HSE06 hybrid DFT run on Pt7Ni5 [#25], (010)-plane biaxial strain: -2% finished: magnetic moment = 0.62 μB per atom